HSE06 on r2SCAN geometries gives an O atom (bonded to 2 In and 1 Zn; 3.64 Å from the defect) at interstitial H (charge -1; as a hydroxyl; nearest metals Ga at 2.4 Å, Zn at 2.5 Å, Ga at 3.1 Å, Ga at 3.6 Å and Zn at 3.6 Å) in a-InGaZnO$_{4}$ at a low density of 5.24 g/cm³ (remark: such values missed their lab check; a learned potential made the glass; it may ionize in a larger cell; metals trap two of the electrons, and in HSE06 such forms are almost never as stable as charge +1; includes a lasting rearrangement of the glass) a ¹⁷O quadrupolar coupling constant C_Q of 4.94 MHz.